Computed values

Mo substituting for Bi in skippenite (Bi2Se2Te) (R-3m) (1 in 14) was studied in rVV10, where its total spin magnetic moment of the cell equals 3 μB and its largest single-site spin moment (m_max) equals 2.112 μB.
Cu substituting for Cd (site 1 of 3) in MgCd3Hg3S7 (P1) (1 in 6) was studied in r2SCAN (remark: doubtful: the moment doesn't fit the electron count, so bands are partly filled on this k-mesh), where its total spin magnetic moment of the cell equals 0.588 μB and its largest single-site spin moment (m_max) equals 0.227 μB.
Within r2SCAN, a neutral vacant Na site (site 2 of 3) in Na3LuCl6 (#146) (30-atom host supercell) is found to have a total spin magnetic moment of the cell of 1 μB and a largest single-site spin moment (m_max) of 0.164 μB.
A neutral vacant Ta site in Bi3TaO7 (#20) (44-atom host supercell) was studied in r2SCAN, where its total spin magnetic moment of the cell equals 1 μB and its largest single-site spin moment (m_max) equals 0.152 μB.
Bi substituting for Te in AgCd2AlTe4 (#121) (1 out of 16) was studied in PBEsol (remark: doubtful), where its total spin magnetic moment of the cell equals 0.138 μB and its largest single-site spin moment (m_max) equals 0.030 μB.
Au substituting for Ge in GeS2 (I-42d) (1 in 10) was studied in PBEsol, where its total spin magnetic moment of the cell equals 1 μB and its largest single-site spin moment (m_max) equals 0.096 μB.
Within LDA, P substituting for Ge (site 4 of 5) in SnGe5 (#186) (1 out of 40) (remark: doubtful) is found to have a total spin magnetic moment of the cell of 0.000 μB and a largest single-site spin moment (m_max) of 0.000 μB.
Cl substituting for O (site 6 of 6) in BaV3O8 (#11) (6.25% Cl-doped) was studied in TASK, where its total spin magnetic moment of the cell equals 3 μB and its largest single-site spin moment (m_max) equals 1.092 μB.
Within AM05, neutral antisite Sr on the Cs sublattice (14-fold site) in Cs2Sr2AsSb (#99) (24-atom host supercell) (remark: doubtful) is found to have a total spin magnetic moment of the cell of 0.001 μB and a largest single-site spin moment (m_max) of 0.000 μB.
Within TASK, As substituting for O (5-fold site) in gurimite (Ba3V2O8) (1 out of 16) is found to have a total spin magnetic moment of the cell of 1 μB and a largest single-site spin moment (m_max) of 0.416 μB.
Te substituting for I in Bi2Se2ClI (#156) (1 out of 4) was studied in PBEsol+D3(BJ) (remark: doubtful: the moment doesn't fit the electron count, so bands are partly filled on this k-mesh), where its total spin magnetic moment of the cell equals 0.765 μB and its largest single-site spin moment (m_max) equals 0.121 μB.
Within mBEEF, Fe substituting for Ge in ilmenite-type ZnGeO3 (R-3) (1 in 8) is found to have a total spin magnetic moment of the cell of 2 μB and a largest single-site spin moment (m_max) of 1.765 μB.
Within r2SCAN, Ge substituting for Ga (site 4 of 4) in Ga2S3 (#8) (1 out of 12) is found to have a total spin magnetic moment of the cell of 1 μB and a largest single-site spin moment (m_max) of 0.188 μB.
Within LDA, neutral antisite Al on the Sb sublattice in InAlAsSb (#156) (36-atom host supercell) (remark: doubtful) is found to have a total spin magnetic moment of the cell of 0.267 μB and a largest single-site spin moment (m_max) of 0.031 μB.
Within AM05, Al substituting for Mo in scheelite-type CaMoO4 (I41/a) (25% Al) is found to have a total spin magnetic moment of the cell of 3 μB and a largest single-site spin moment (m_max) of 0.544 μB.
Pt substituting for Cu in CsCu3O2 (#164) (5.56% Pt-doped) was studied in optB88-vdW (remark: doubtful: the moment doesn't fit the electron count, so bands are partly filled on this k-mesh), where its total spin magnetic moment of the cell equals 0.557 μB and its largest single-site spin moment (m_max) equals 0.188 μB.
O substituting for F (next to 2 Li and 2 Mn) in Li2MnF5 (#2) (1 out of 20) was studied in SOGGA11, where its total spin magnetic moment of the cell equals 1 μB and its largest single-site spin moment (m_max) equals 3.642 μB.
Within r2SCAN, P substituting for Se in YTlSSe (P63mc) (1 in 8) (remark: doubtful: the moment doesn't fit the electron count, so bands are partly filled on this k-mesh) is found to have a total spin magnetic moment of the cell of 0.562 μB and a largest single-site spin moment (m_max) of 0.190 μB.
Within PBEsol, Lu substituting for Pt in half-Heusler TiPtGe (25% Lu-doped) (remark: doubtful: the moment doesn't fit the electron count, so bands are partly filled on this k-mesh) is found to have a total spin magnetic moment of the cell of 0.812 μB and a largest single-site spin moment (m_max) of 0.140 μB.
Within PBEsol, Ca substituting for Mg in Rb2MgMnF6 (#123) (1 out of 4) (remark: not the ground state) is found to have a total spin magnetic moment of the cell of 20 μB and a largest single-site spin moment (m_max) of 4.308 μB.
Within HSE12s, a neutral vacant Se site in a sheet of ordered HfS1.6Se0.4 (30-atom host supercell) (remark: doubtful) is found to have a total spin magnetic moment of the cell of 0.000 μB.
Within LDA, Ba substituting for K in ordered Cs0.5K0.5O (#15) (1 out of 8) (remark: doubtful) is found to have a total spin magnetic moment of the cell of 0.000 μB and a largest single-site spin moment (m_max) of 0.000 μB.
Sn substituting for Y in beta-Y2Si2O7 (#12) (1 out of 6) was studied in r2SCAN+rVV10, where its total spin magnetic moment of the cell equals 1 μB and its largest single-site spin moment (m_max) equals 0.245 μB.
Within vdW-DF-C09, a neutral Ti vacancy (site 2 of 2) in Ti3GeO8 (Cmmm) (24-atom cell) (remark: doubtful: the moment doesn't fit the electron count, so bands are partly filled on this k-mesh) is found to have a total spin magnetic moment of the cell of 3.454 μB and a largest single-site spin moment (m_max) of 0.803 μB.